Crystal  Space group  Case  Theory  Remark  Result
Zr₂Rh₂Au  P4/mbm  (100) face, thickness t = 7.3 Å  PBEsol  doubtful: the cells may differ in a second way, such as a distortion that only some of them made, so their differences needn't come from the stated change  work function 3.89 eV
Ti₄TaC₄  I4/m  neutral vacant Ta site (Vac_Ta), 36-atom host supercell  r2SCAN+SOC  -  density of states within about 0.4 eV of the Fermi level 0.351 states/eV per atom